First-principles data

H2SO4-promoted Si–N hydrolysis of the silicon nitride model cluster Si(NH2)3-N(SiH3)2 in water (1 M pre-complexed etchant, +3 explicit H2O, associative route) was studied in PBE0-D3(BJ)/SMD//B3LYP-D4 (remark: this method missed its lab check; in ωB97M-V/SMD it lies below a neighboring minimum, so is no barrier from that side), where its ΔG of TS2 vs. separated reactants (H transfer, 25 °C) equals -52.9 kJ mol⁻¹. diffusion of the pair of substitutional Cl and a vacancy on Al sites along the Σ11 (113)[1-10] symmetric tilt grain boundary in L12 Al3Sc was studied in DFT (r2SCAN) (remark: not checked against measurements), where its segregation energy of the defect from the Al3Sc lattice interior (negative = trapped at the boundary) equals -1.08 eV. Within harmonic transition-state theory on optB88-vdW//rev-vdW-DF2, the surface reaction N(CH3)2(a) → CH3NCH2(a) + H(a) on the Al termination of Al3Ta(110) in the presence of 17.2 preadsorbed Al atoms per nm² (slab area 1.4 × 10⁻¹⁴ cm² per cell) (remark: the same calculation in rev-vdW-DF2 missed its lab check on clean surfaces' barriers; the barrier may be too high, as the path starts above the reactants' lowest state; the saddle has no imaginary mode on a rigid slab) is found to have a log10 of the rate constant of the forward reaction in s⁻¹ at 200 °C of -3.0, a log10 of the rate constant of the forward reaction in s⁻¹ at 300 °C of 0.0 and a log10 of the rate constant of the forward reaction in s⁻¹ at 400 °C of 2.0. CH3CH(CH3)OH adsorbed on Ru(0001) precovered with 4.9 C2H5 per nm² (1.02 nm² cell) was studied in optB88-vdW//rev-vdW-DF2 (remark: the same calculation in rev-vdW-DF2 missed its lab check on clean surfaces; the layer has a lower arrangement that the search missed; the search may have missed a lower arrangement of the layer), where its adsorption energy E_ads (negative = bound) equals -0.70 eV and its coverage-induced change in adsorption energy from the clean surface (positive if weaker) equals 0.26 eV. a 4-layer GaS slab in the AbbA/CaaC/AccA/CaaC stacking order (sites labeled bottom to top, uppercase for anions and lowercase for cations) was studied in HSE06 on r2SCAN+rVV10 geometries (remark: not checked against measurements), where its calculated E_g equals 2.5 eV. Within DFT (r2SCAN), a Zn atom (bonded to 4 O; 3.25 Å from the defect) at an O vacancy holding one H (charge +1; as H on metal; the missing O was bonded to 1 In and 2 Zn; nearest metals Zn at 1.9 Å, Zn at 2.0 Å, In at 2.1 Å, In at 3.3 Å and Ga at 3.4 Å) in amorphous In-Ga-Zn oxide (In:Ga:Zn = 3:1:2) (remark: such values missed their lab check; a learned potential made the glass) is found to have an electric quadrupole interaction constant C_Q(⁶⁷Zn) of -31.5 MHz and a η (EFG) of 0.69. the decomposition of adsorbed BH2OCH(CH2N(CH3)2)(CH3) to adsorbed BHOCH(CH2N(CH3)2)(CH3) and adsorbed H over Ni(111) was studied in harmonic transition-state theory on rev-vdW-DF2 (remark: this method missed its lab check on barriers; a lower, chelated state may have been missed), where its log10 of the rate constant of the forward reaction in s⁻¹ at 200 °C equals 13.0, its log10 of the rate constant of the forward reaction in s⁻¹ at 300 °C equals 13.1 and its log10 of the rate constant of the forward reaction in s⁻¹ at 400 °C equals 13.1. Within HSE06 ΔSCF on r2SCAN+rVV10 geometries, a Zn atom (in C2H5Zn; bonded to C, and to 2 Cl of the surface) of reacted ZnEt2 (split into C2H5ClZn (with Cl from the slab, on Cl) and C2H5 (on Ge)) on Si0.5Ge0.5(100)-(2×1), with one Cl on each dimer atom (coverage 0.82 per nm²) (remark: not checked against measurements; one random arrangement of the alloy; other products may be lower) is found to have a Zn 2p3/2 BE shift referenced to Zn bonded to 2 C in the free diethylzinc molecule of -0.37 eV. Within HSE06-D3(BJ) on r2SCAN+rVV10 geometries, a single Br atom on free-standing monolayer h-BN with a four-atom hole (one N and its three neighbours) whose 6 edge atoms are each terminated by one H (remark: r2SCAN+rVV10 missed the one such barrier measured; partly strain, at r2SCAN+rVV10's lattice constant) is found to have an energy of the membrane-crossing transition state relative to the separated atom and sheet of 1.33 eV, an energy relative to ½ Br2 at the transition state for passing through of 2.48 eV and a TS energy for passing through the layer relative to the pristine-layer adatom of 1.76 eV. Within r2SCAN+rVV10, one H atom on free-standing monolayer h-BN with a six-atom hole (one ring) (remark: not checked against measurements; roughly relaxed, and needn't be a minimum or a saddle) is found to have a ΔE vs free atom at the neck of the widest channel of -0.20 eV. the reaction Si3H8* → SiH3SiH2* + SiH3* on Si-terminated NbSi2(10-12) precovered with 7.8 CH3 per nm² (1.53 nm² cell) was studied in harmonic transition-state theory on RPBE//rev-vdW-DF2 (remark: the surface itself rearranges; the layer rearranges into a higher form than its reference, and a lower one may exist; the saddle has no imaginary mode on a rigid slab; may include a further rebuilding of the surface; further bonds break past the saddle), where its common logarithm of the rate constant of the back reaction in s⁻¹ per site, at 300 °C and unit coverages equals 1.2. An O atom (bonded to 2 In, 1 Ga and 1 Zn; 3.90 Å from the defect) at an O vacancy with one H 2.1 Å away (charge -1; as H on metal; the missing O was bonded to 2 In, 1 Ga and 1 Zn; the metals nearest to the vacant site are In at 1.3 Å, In at 2.1 Å, Ga at 2.3 Å, Zn at 2.7 Å and Ga at 3.4 Å) in amorphous InGaZnO4 (cooled at 3 K/ps) was studied in DFT (r2SCAN) (remark: not checked against measurements; a learned potential made the glass; metals trap two of the electrons, and in HSE06 such forms are almost never as stable as charge +1; without the cell's charged background, about 0.2 eV higher per unit of positive charge; with the core hole its sign may differ), where its initial-state ΔBE(O 1s) vs. the O mean in the defect-free film equals -0.06 eV and its O 1s binding energy shift without final-state effects, relative to the same atom in the absence of the defect equals 0.51 eV. Within DFT (r2SCAN), the H_i-Ta_W associate in tungstenite (tungsten disulphide) (space group P63/mmc, hexagonal) (2H polytype, at the measured lattice, charge 0, C2v symmetry, atom: the defect's H, with 2 W and 1 Ta as neighbours) is found to have an Einstein frequency along the stiffest axis (all other atoms fixed) of 1625 cm-1, a middle principal Einstein frequency of the atom with the rest of the lattice held fixed of 1596 cm-1 and an Einstein-oscillator wavenumber ν̃_E for one atom vibrating along its axis of smallest force constant in an otherwise rigid lattice of 763 cm-1. Within r2SCAN on HSE06 geometries, the point defect S_O in rutile stannic oxide (charge +1, spin 1/2, about C2v symmetry, nucleus: Sn with 6 O at 2.03 to 2.07 Å, 4.84 Å from the atom with the most spin) (remark: this charge is never the stable one) is found to have a site spin magnetisation (Voronoi-cell integration) of -0.001 electrons. A Si atom (bonded to 3 O at 1.62 to 1.64 Å and 1 Si at 2.39 Å; 1.5 Å from the defect's centre; 1.3 Å into the amorphous SiO2 from the interface) at an O vacancy (charge 0; 2.7 Å into the amorphous SiO2 from the interface) in a stack of SiO2/Si(001) (biaxial strain: 1.5%, compressive) was studied in r2SCAN ΔSCF on HSE06 geometries (remark: atoms' shifts narrowly missed their lab check; one small model of the interface; the frozen core made Si's shifts 12% too large in test molecules), where its Si 2p core-level shift (CLS) referenced to the same atom in the defect-free cell equals -0.67 eV. Within PBEsol on HSE06 geometries, the Hf_Y-F_O associate in cubic yttria (-1 charge state, spin-1/2, at the Y site with 6 O neighbors at an average distance of 2.28 Å, near-C1 symmetry) is found to have a total spin population on the F atoms of 0.01 electrons, a total spin population on the Hf atoms of 0.01 electrons, a total spin population on the O atoms of 0.37 electrons and a total spin population on the Y atoms of 0.62 electrons.